Within rVV10, Ge2Ga2Te5 (P-3m1) (+2.4% biaxial strain in the (0001) plane, other dimensions held) (remark: doubtful: the k-mesh, or the interpolation on it, may be too coarse) is found to have a density of states within about 0.2 eV of the Fermi level of 0.453 states/eV per atom.